With DFT (r2SCAN), we obtain for a (311)-oriented KBaTaReO₆ surface (F4̄3m) a surface energy of 1.52 J/m².
With DFT (r2SCAN), we obtain for a (111)-oriented K₂NaScO₃ surface (Cmme) a surface energy of 0.64 J/m².
With DFT (r2SCAN), we obtain for a (011)-oriented MnFe₂Pd surface (Immm) a surface energy of 1.89 J/m².
Calculations on a (0001)-oriented PtSe surface (R3̄m) with DFT-LDA yield a surface energy of 0.26 J/m².